Calculated properties

Q: What does LAK on r²SCAN geometries give for a Ga atom (bonded to 4 O; 3.57 Å from the defect) at an O vacancy holding one H (charge -1; as H on metal; the missing O was bonded to 2 In and 1 Zn; nearest metals Zn at 1.4 Å, Ga at 1.5 Å, In at 2.4 Å, Zn at 2.9 Å and Zn at 3.5 Å) in a-InGaZnO4 cooled at a rate of 3 × 10¹² K/s (remark: such values missed their lab check; a learned potential made the glass; metals trap two of the electrons, and in HSE06 such forms are almost never as stable as charge +1)?
A: The quadrupole coupling C_Q of ⁷¹Ga is -28.6 MHz.